With hybrid DFT (HSE06), we obtain for Zn2AsI [I-42d] (remark: with a line 93% as strong at 67 cm⁻¹) a strongest Raman line above 50 cm⁻¹ in HSE06 of 137 cm⁻¹.